Computed values

| formula | symmetry | functional | minimum silver–gold bond distance d_min [Å] | minimum yttrium–gold bond distance d_min [Å] |
|---|---|---|---|---|
| trigonal Y2AgAu3 | P-3m1, no. 164 | r2SCAN meta-GGA | 2.86 | 2.93 |